Simulation summary

With HSE06 hybrid DFT, we obtain for the (100) surface of BaMgO2 in P4/nmm (11.8 Å film) an ionization potential of 4.87 eV.

With r2SCAN meta-GGA, we obtain for the (11-20) face of ZnKP in #187 (d_slab = 10.1 Å) an ionization potential of 3.70 eV.

Calculations on the (0 1 0) face of TlCNS in #57 (d_slab = 6.7 Å) with r2SCAN meta-GGA yield an ionization potential of 6.11 eV.

Calculations on the (1 0 0) face of PtSrBaO3 in #12 (d_slab = 12.9 Å) with AM05 yield an ionization potential of 1.60 eV.

Calculations on the (100) surface of Ag2GeSTe2 in Cmc21 (13.0 Å film) with DFT-LDA yield an ionization potential of 5.11 eV.

With r2SCAN meta-GGA, we obtain for the (0 1 0) face of In3BiS6 in #11 (d_slab = 3.9 Å) an ionization potential of 6.35 eV.

Calculations on the (100) surface of MgPb2SSe2 in Imm2 (6.1 Å film) with HSE06 hybrid DFT yield an ionization potential of 4.29 eV.

With HSEsol, we obtain for the (11-20) face of SnGe3S2Se2 in #160 (d_slab = 5.9 Å) an ionization potential of 4.87 eV.

Calculations on the (1 0 0) face of RhInO3 perovskite (d_slab = 5.4 Å) with HISS yield an ionization potential of 6.73 eV.

With TASK, we obtain for a nanosheet of CoAsO4 in #12 (2-layer) an ionization potential of 7.55 eV.

Calculations on the (1 0 1) face of calcium tungsten oxide in #88 (d_slab = 4.7 Å) with HSE06 hybrid DFT yield an ionization potential of 8.31 eV.

Calculations on the (1 0 0) face of Cu2GeSe2Te in #44 (d_slab = 4.0 Å) with HSE06 hybrid DFT (remark: doubtful: this k-mesh is coarse for a metal) yield an ionization potential of 5.34 eV.

Calculations on the (1 1 0) face of elpasolite CrNaK2F6 (d_slab = 5.8 Å) with DFT (PBEsol) yield an ionization potential of 4.23 eV.

Calculations on a nanosheet of InGeTe3 in #148 (2-layer) with rVV10 yield an ionization potential of 5.38 eV.

With DFT (PBEsol), we obtain for the (1 0 0) face of GaAgMg2S4 in #121 (d_slab = 11.4 Å) an ionization potential of 6.29 eV.

Calculations on the (100) surface of Li2SrAsH in Cmcm (6.3 Å film) with DFT (PBEsol) yield an ionization potential of 3.96 eV.

Calculations on a nanosheet of MoFeO4Cl in #129 (1L) with PBEsol+SOC (remark: not the ground state) yield an ionization potential of 7.48 eV.

Calculations on the (101) surface of NaAlH4 in I41/a (4.5 Å film) with HSE06 hybrid DFT yield an ionization potential of 7.25 eV.

Calculations on the (0 1 0) face of barium zincate in #33 (d_slab = 11.0 Å) with DFT (PBEsol) yield an ionization potential of 3.77 eV.

With HSE06+D3, we obtain for a nanosheet of ZrHf2S4Se2 in #5 (3-layer) an ionization potential of 6.66 eV.

With HISS, we obtain for the (1 0 0) face of HgTl2GeTe4 in #121 (d_slab = 12.5 Å) an ionization potential of 5.74 eV.

With DFT-LDA, we obtain for the (110) surface of NbN in I41md (7.1 Å film) an ionization potential of 3.12 eV.

With BLYP, we obtain for a neutral Se vacancy (next to 1 Al) in a sheet of InAlSe3 (45-atom cell) (remark: doubtful) an ionization potential of 5.85 eV.

Calculations on the (0 1 0) face of PdCs2Te2 in #71 (d_slab = 8.2 Å) with r2SCAN meta-GGA yield an ionization potential of 3.92 eV.